At the PET-OMat-S (machine-learned potential) level, Sn7Ge (space group I-42m, no. 121) shows a formation energy from the elements of 0.06 eV per atom. At the PET-OMat-S (machine-learned potential) level, MnWF6 (space group R-3, no. 148) (remark: without LO-TO splitting) shows a highest phonon wavenumber at q = 0 (without LO–TO splitting) of 585 cm-1. According to DFT (LDA), MgRhZn (space group Amm2, no. 38) (+3% biaxial strain in the (100) plane) has a near-Fermi-level density of states (DOS, window half-width ≈ 0.2 eV) of 0.265 states/eV per atom. Experiment gives YVO4 (I41/amd) a = 7.12, c = 6.29 Å (zircon) and a density of 4.23 g/cm³ (zircon, single crystal). According to DFT (r2SCAN), wakefieldite (yttrium orthovanadate) has a cell parameter a of 7.129 Å, a c lattice constant of 6.284 Å, a density ρ of 4.240 g/cm³, a mean nearest-neighbour (NN) spacing of 1.806 Å and a shortest V–X distance (X any atom) of 1.706 Å.